Simulation summary

r2SCAN gives VNi₂AgS₄ in P4̄2m (+2.4% uniaxial strain along [110], other dimensions held) a softest optical mode frequency at q = 0 (negative if unstable) of 57.06 cm^-1.
PET-OMat-S (machine-learned potential) predicts that InCu₄Sc in F4̄3m (+1.6% uniaxial strain along [001]) has a softest optical mode frequency at q = 0 (negative if unstable) of 96.97 cm^-1.
r2SCAN gives InPdZr in Cmcm a cell volume per atom of 19.4 A^3/atom.
r2SCAN+D3(BJ) gives Mg2Al2Se5 in P-3m1 an enthalpy of formation of -1.21 eV/atom.